Computed values

r2SCAN predicts that ZnBeCd₂S₂Se₂ [Pm] has a CBM effective mass of 0.18 m_0.
r²SCAN+rVV10 predicts that Ba2LuO3Cl [P4/nmm] has a CBM effective mass of 0.62 m_0.
PBEsol+U+SOC gives Li2MnSnSe4 [I-4] a CBM effective mass of 0.30 m_0.
r2SCAN predicts that Zn₂Cd₂SeTe₃ [Cm] has a CBM effective mass of 0.10 m_0.
r2SCAN predicts that Cs2KOCl [P4/mmm] has a CBM effective mass of 0.43 m_0.
HSE06 gives LaNa₂CsCl₆ [R3] a CBM effective mass of 0.50 m_0.
LDA predicts that SnKP [R3m] has a CBM effective mass of 0.29 m_0.
LDA gives InNaRb₂I₄ [P2/m] a CBM effective mass of 0.51 m_0.
WC predicts that Cd₂Ge₂P₃As [C2] has a CBM effective mass of 0.05 m_0.
LDA predicts that GaSBr [C2/m] (remark: doubtful) has a CBM effective mass of 0.49 m_0.
r²SCAN+rVV10 predicts that Zn₆S₃Se₂Te [P3m1] has a CBM effective mass of 0.16 m_0.
PBEsol+U gives PdNiBa₂O₆ [P3m1] a CBM effective mass of 3.05 m_0.
r²SCAN+rVV10 predicts that AlSi2HS [P3m1] has a CBM effective mass of 0.53 m_0.
rVV10 predicts that PtZrHfSe₆ [Cm] (remark: doubtful) has a CBM effective mass of 2.14 m_0.
HISS gives NaGaSSe [I212121] a CBM effective mass of 0.26 m_0.
PBEsol predicts that GaAl₃S₄Te₂ [Cm] has a CBM effective mass of 0.34 m_0.